Compound	Symmetry	System	Functional	Remark	Result
wurtzite ZnO	P63mc	Pd on Zn's site, with the pure elements as reservoirs	rev-vdW-DF2 with HSE06 band edges	not checked against measurements	defect formation enthalpy with the Fermi energy at midgap 4.22 eV; energetically most favorable charge state, Fermi level halfway between VBM and CBM 1 e
corundum-type Ga2O3	-	N_O center, chemical potentials referenced to the elemental phases	rev-vdW-DF2 with HSE06 band edges	not checked against measurements	defect formation enthalpy with the Fermi energy at midgap 4.84 eV; energetically most favorable charge state, Fermi level halfway between VBM and CBM -1 e
ZnInGaO4	No. 160	Sb_Ga center, chemical potentials referenced to the elemental phases	HSE06	not checked against measurements	defect formation enthalpy with the Fermi energy at midgap 1.52 eV; energetically most favorable charge state, Fermi level halfway between VBM and CBM 2 e; formation energy (charge +2, Fermi level at VBM) -1.51 eV; formation energy (charge 0, Fermi level at VBM) 3.92 eV
Si	-	substitutional vanadium impurity, chemical potentials referenced to the elemental phases	r²SCAN with HSE06 band edges	not checked against measurements	defect formation enthalpy with the Fermi energy at midgap 2.49 eV; energetically most favorable charge state, Fermi level halfway between VBM and CBM -1 e
β-SiC	-	Li_i center, chemical potentials referenced to the elemental phases	rev-vdW-DF2 with HSE06 band edges	a lower state may be missing; not checked against measurements	defect formation enthalpy with the Fermi energy at midgap 0.79 eV; energetically most favorable charge state, Fermi level halfway between VBM and CBM 1 e
tetragonal ZrO2	-	La_Zr center, chemical potentials referenced to the elemental phases	HSE06	a hybrid suits this metal reservoir poorly; not checked against measurements	defect formation enthalpy with the Fermi energy at midgap 1.61 eV; energetically most favorable charge state, Fermi level halfway between VBM and CBM -1 e; formation energy (charge -1, Fermi level at VBM) 4.48 eV
ZnSe	-	B_i center, chemical potentials referenced to the elemental phases	rev-vdW-DF2 with HSE06 band edges	a lower state may be missing; not checked against measurements	defect formation enthalpy with the Fermi energy at midgap 3.65 eV; energetically most favorable charge state, Fermi level halfway between VBM and CBM 1 e
tungstenite (WS2)	No. 194	H_i center, chemical potentials referenced to the elemental phases	HSE06	not checked against measurements	defect formation enthalpy with the Fermi energy at midgap 1.74 eV; energetically most favorable charge state, Fermi level halfway between VBM and CBM 1 e; formation energy (charge +1, Fermi level at VBM) 0.95 eV; formation energy (charge 0, Fermi level at VBM) 1.95 eV; formation energy (charge -1, Fermi level at VBM) 3.14 eV
Pb2ZrTiO6	No. 160	W_Pb center, Wyckoff 3a site with 9 O neighbours, mean distance 2.77 Å, chemical potentials set to the elemental phases	HSE06	a hybrid suits this metal reservoir poorly; not checked against measurements	defect formation enthalpy with the Fermi energy at midgap -0.30 eV; energetically most favorable charge state, Fermi level halfway between VBM and CBM 4 e; formation energy (charge +4, Fermi level at VBM) -8.16 eV; formation energy (charge +3, Fermi level at VBM) -5.64 eV; formation energy (charge +2, Fermi level at VBM) -2.87 eV; formation energy (charge 0, Fermi level at VBM) 2.92 eV
1T-HfS2	No. 164	Mg_Hf center, chemical potentials referenced to the elemental phases	HSE06	a hybrid suits this metal reservoir poorly; not checked against measurements	defect formation enthalpy with the Fermi energy at midgap 3.48 eV; energetically most favorable charge state, Fermi level halfway between VBM and CBM -2 e; formation energy (charge 0, Fermi level at VBM) 4.29 eV; formation energy (charge -2, Fermi level at VBM) 5.31 eV
wurtzite CdSe	-	As_Se center, chemical potentials referenced to the elemental phases	r²SCAN+rVV10 with HSE06 band edges	not checked against measurements	defect formation enthalpy with the Fermi energy at midgap 2.19 eV; energetically most favorable charge state, Fermi level halfway between VBM and CBM -1 e
alpha-Al2O3	-	Si_Al center, chemical potentials referenced to the elemental phases	HSE06	not checked against measurements	defect formation enthalpy with the Fermi energy at midgap 2.02 eV; energetically most favorable charge state, Fermi level halfway between VBM and CBM 1 e; formation energy (charge +1, Fermi level at VBM) -2.04 eV; formation energy (charge -1, Fermi level at VBM) 12.39 eV
cubic Y2O3	No. 206	F_i center, chemical potentials referenced to the elemental phases	HSE06	a lower state may be missing; not checked against measurements	defect formation enthalpy with the Fermi energy at midgap -3.40 eV; energetically most favorable charge state, Fermi level halfway between VBM and CBM -1 e; formation energy (charge -1, Fermi level at VBM) -0.57 eV
beta-Si3N4	-	Rh_Si center, chemical potentials referenced to the elemental phases	r²SCAN with HSE06 band edges	not checked against measurements	defect formation enthalpy with the Fermi energy at midgap 7.07 eV; energetically most favorable charge state, Fermi level halfway between VBM and CBM -1 e
hexagonal La2O3	-	Na_i center, chemical potentials referenced to the elemental phases	HSE06	a lower state may be missing; not checked against measurements	defect formation enthalpy with the Fermi energy at midgap 0.82 eV; energetically most favorable charge state, Fermi level halfway between VBM and CBM 1 e; formation energy (charge +1, Fermi level at VBM) -1.82 eV
α-AlF3	No. 167	Zr_Al center, chemical potentials referenced to the elemental phases	HSE06	a hybrid suits this metal reservoir poorly; not checked against measurements	defect formation enthalpy with the Fermi energy at midgap -0.24 eV; energetically most favorable charge state, Fermi level halfway between VBM and CBM 1 e; formation energy (charge +1, Fermi level at VBM) -5.51 eV; formation energy (charge 0, Fermi level at VBM) 1.99 eV; formation energy (charge -1, Fermi level at VBM) 11.43 eV; formation energy (charge -2, Fermi level at VBM) 21.96 eV
rhombohedral Bi2Te3	-	As_i center, chemical potentials referenced to the elemental phases	HSE06	a lower state may be missing; not checked against measurements	defect formation enthalpy with the Fermi energy at midgap 1.76 eV; energetically most favorable charge state, Fermi level halfway between VBM and CBM 3 e; formation energy (charge +3, Fermi level at VBM) 0.51 eV; formation energy (charge -1, Fermi level at VBM) 2.50 eV
bixbyite In2O3	No. 206	Ti_i center, chemical potentials referenced to the elemental phases	r²SCAN with HSE06 band edges	a lower state may be missing; an unsure finite-size correction; not checked against measurements	defect formation enthalpy with the Fermi energy at midgap -5.08 eV; energetically most favorable charge state, Fermi level halfway between VBM and CBM 4 e
monoclinic HfO2	P21/c	Br on O's site, on the 4e site with 3 Hf + 1 O neighbours at a mean 2.19 Å, with the pure elements as reservoirs	r²SCAN with HSE06 band edges	not converged with the cell's size; not checked against measurements	defect formation enthalpy with the Fermi energy at midgap 5.90 eV; energetically most favorable charge state, Fermi level halfway between VBM and CBM 1 e
alpha-Sb2Te3	-	C_Te center, substitutional on Wyckoff site 6c, surrounded by 3 antimony atoms at a mean 3.00 Å, atoms taken from and returned to the pure elements	rev-vdW-DF2 with HSE06 band edges	an unsure finite-size correction; not checked against measurements	defect formation enthalpy with the Fermi energy at midgap 3.47 eV; energetically most favorable charge state, Fermi level halfway between VBM and CBM -2 e
c-BN	-	Ti_i center, chemical potentials referenced to the elemental phases	r²SCAN with HSE06 band edges	a lower state may be missing; an unsure finite-size correction; not checked against measurements	defect formation enthalpy with the Fermi energy at midgap 15.32 eV; energetically most favorable charge state, Fermi level halfway between VBM and CBM 2 e
zinc-blende GeSi	F-43m	Ag on Ge's site, with the pure elements as reservoirs	r²SCAN with HSE06 band edges	not checked against measurements	defect formation enthalpy with the Fermi energy at midgap 2.57 eV; energetically most favorable charge state, Fermi level halfway between VBM and CBM 0.00 e
2H-MoSe2	No. 194	Na_i center, chemical potentials referenced to the elemental phases	HSE06	a lower state may be missing; not checked against measurements	defect formation enthalpy with the Fermi energy at midgap -0.04 eV; energetically most favorable charge state, Fermi level halfway between VBM and CBM 1 e; formation energy (charge +1, Fermi level at VBM) -0.74 eV
tausonite (SrTiO3)	-	P_Ti center, chemical potentials referenced to the elemental phases	rev-vdW-DF2 with HSE06 band edges	not checked against measurements	defect formation enthalpy with the Fermi energy at midgap 3.50 eV; energetically most favorable charge state, Fermi level halfway between VBM and CBM 1 e